Computed values

amorphous HfO₂ with 6.7 OH/nm², reaction [C4H9S]* + ZnEt2 → Et* + [C4H9S]ZnEt (ZnEt2 = diethylzinc) at a full inhibitor layer of butanethiol (bound by BuSH + OH* → C4H9S* + H2O; 3.3 per nm²), supercell area of 1.19 nm² by ωB97M-V//r2SCAN+rVV10 (remark: not checked against measurements; from a constrained structure, not a true saddle; one patch of a glass that a learned potential made; the constraint may raise the top) → transition-state energy relative to the separated reactants -0.21 eV, reaction barrier from the adsorbed state 0.57 eV
amorphous Al₂O₃ with 7.2 OH/nm², MoO2Cl2 adsorbed on a full inhibitor layer of butylsilane (bound by SiH3(nBu) + H* → SiC4H11* + H2; 2.7 per nm²), less one molecule per cell,, supercell area of 1.11 nm² by transition-state theory on rev-vdW-DF2//r2SCAN+rVV10 (remark: not checked against measurements; one patch of a glass that a learned potential made; the slab has a lower form; with estimated vibrations) → lg(k_des/s⁻¹), molecular desorption, T = 250 °C 12.6
bare TiN(100) surface, reaction [CH2O3S]H* + RuO4 → [CH2O3S]ORuO2(OH)* at a full inhibitor layer of methanesulfonic acid (bound by MeSO3H → CH3SO3* + ½ H2; 5.6 per nm²), supercell area of 1.78 nm² by r2SCAN+rVV10 (remark: not checked against measurements; an unconfirmed saddle; its electronic state is in doubt; the adsorbed precursor is ionized, so this holds only at about one per cell) → reaction barrier from the adsorbed state 1.64 eV
clean W(110) surface, reaction HfCp(OMe)3 → Hf(C5H5)(OMe)2* + OMe* (HfCp(OMe)3 = (cyclopentadienyl)trimethoxohafnium) at a full inhibitor layer of butanethiol (bound by BuSH → C4H9S* + ½ H2; 6.1 per nm²), 10 Pa gas pressure, 1.48 nm² cell by transition-state theory on r2SCAN+rVV10 (remark: not checked against measurements; from a constrained structure, not a true saddle; the inhibitors move aside, over an unknown barrier; with estimated vibrations) → log10 of the pre-exponential factor for the reaction from the adsorbed state in s⁻¹ at 250 °C 8.2, log10 of the surface reaction rate constant relative to the adsorbed state, k in s⁻¹, T = 250 °C -66.2
Cu2O(100) with 5.6 bridging OH per nm² (a model of copper's native oxide), carrying the product of O-H* + Ru(EtCp)(NC4H4) → O-Ru(EtCp)* + pyrrole, reaction Ru(EtCp)* + H2 → RuH* + EtCpH, 10 Pa gas pressure, 1.43 nm² cell by transition-state theory on optB88-vdW//r2SCAN+rVV10 (remark: not checked against measurements; a spin crossing wasn't calculated; the precursor's own reaction is doubtful; with estimated vibrations) → log10 of the surface reaction rate constant relative to the adsorbed state, k in s⁻¹, T = 250 °C 0.4
amorphous SiO₂ with 4.1 OH/nm², reaction O-[C3H9Si]* + Ta(NtBu)(NMe2)3 → O-Ta(NtBu)(NMe2)2* + [C3H9Si]NMe2 (Ta(NtBu)(NMe2)3 = (tert-butylimido)tris(dimethylamido)tantalum) at a full inhibitor layer of (dimethylamino)trimethylsilane (bound by SiMe3(NMe2) + H* → SiC3H9* + C2H7N; 2.8 per nm²), 10 Pa gas pressure, 1.45 nm² cell by transition-state theory on ωB97M-V//r2SCAN+rVV10 (remark: not checked against measurements; from a constrained structure, not a true saddle; one patch of a glass that a learned potential made; the slab has a lower form; with estimated vibrations) → log10 of the surface reaction rate constant relative to the adsorbed state, k in s⁻¹, T = 250 °C -13.0
clean Ru(0001) surface, reaction Ru(tmm)(CO)3 → Ru(tmm)(CO)2* + CO* (Ru(tmm)(CO)3 = tricarbonyl(trimethylenemethane)ruthenium) at a full inhibitor layer of (dimethylamino)dimethyl(octyl)silane (bound by SiMe2(nOct)(NMe2) → SiC12H28N* + ½ H2; 1.9 per nm²), 10 Pa gas pressure, 1.57 nm² cell by transition-state theory on r2SCAN+rVV10 (remark: not checked against measurements; from a constrained structure, not a true saddle; the rate leaves out the wait in a deeper state, so may be far too fast; the top may be a constrained point on the way into the layer; with estimated vibrations) → base-10 logarithm of the per-site net rate in s⁻¹ at 150 °C, assuming no competing reactions 2.1, base-10 logarithm of the per-site net rate in s⁻¹ at 250 °C, assuming no competing reactions 1.4, base-10 logarithm of the per-site net rate in s⁻¹ at 350 °C, assuming no competing reactions 1.0
bare Mo(110), reaction MoCl5 → MoCl4* + Cl* at a full inhibitor layer of butyltrihydroxysilane (bound by Si(nBu)(OH)3 → SiC4H11O3* + ½ H2; 5.2 per nm²), less one molecule per cell,, 1.54 nm² cell, gas at 10 Pa by transition-state theory on r2SCAN+rVV10 (remark: not checked against measurements; each molecule is taken to wait as the bound ion; from a constrained structure, not a true saddle; the adsorbed precursor is ionized, so this holds only at about one per cell; the reference layer relaxed to a lower form; the top is only an upper limit; the top may be a constrained point on the way into the layer; with estimated vibrations) → Arrhenius activation energy of the reaction from the adsorbed state at 400 °C 1.18 eV, log10 of the pre-exponential factor for the reaction from the adsorbed state in s⁻¹ at 400 °C 12.0, log10 of the surface reaction rate constant relative to the adsorbed state, k in s⁻¹, T = 400 °C 3.1, log10(forward TOF / s⁻¹) at 400 °C, without the back reaction 3.1
clean Cu(111) surface, (benzene)(1,3-cyclohexadiene)ruthenium adsorbed, 10 Pa gas pressure, 0.88 nm² cell by transition-state theory on optB88-vdW//r2SCAN+rVV10 (remark: not checked against measurements) → log₁₀ of the equilibrium fractional surface coverage of the undissociated molecule at 250 °C, reactions excluded -6.0